DFT results

We ran r2SCAN on r2SCAN+rVV10 geometries on an O atom (in C2H7HfO3; bonded to H and Hf; accepting an H bond from O) of the adsorbed product of the step O-Hf(OMe)3* + H2O → O-Hf(OH)(OMe)2* + MeOH (earlier: Hf(OMe)4 monomer binds at O-H and loses OMe as MeOH) on α-cristobalite SiO2 (101) with silanol number αOH = 4.9 nm⁻² (single silanols) (coverage 0.61 per nm²) (remark: the product may have lower forms) and found that its Bader charge of O (ground state) is -1.33 e, its Bader charge of O (with the core hole, counting its charge) is -0.78 e and its adsorbate's gain of Bader electrons with the core hole (which overstates the charge transfer) is 0.15. When the point defect Sn_Al in alpha-alumina (charge +1) is calculated with r²SCAN, the Bader charge of O (mean over 3 atoms 2.0 Å from the defect's centre) is -1.53 e, the Bader charge of O (mean over 3 atoms 2.1 Å from the defect's centre) is -1.57 e, the Bader charge of Al (one atom 2.8 Å from the defect's centre) is 2.51 e, the Bader charge of Al (mean over 3 atoms 2.9 Å from the defect's centre) is 2.51 e, the Bader charge of O (mean over 3 atoms 3.2 Å from the defect's centre) is -1.67 e and the Bader charge of Al (mean over 2 atoms 3.3 Å from the defect's centre) is 2.51 e. When an O atom (in Cl3MoO; bonded to Mo) of the adsorbed product of the step O-H* + MoOCl4 → O-MoOCl3* + HCl on hydroxylated m-HfO2(-111) with terminal and bridging OH coverages of 2.3 and 2.3 nm⁻² (coverage 0.76 per nm²) is calculated with r2SCAN on r2SCAN+rVV10 geometries (remark: the product may have lower forms), the Bader charge of O (ground state) is -0.72 e.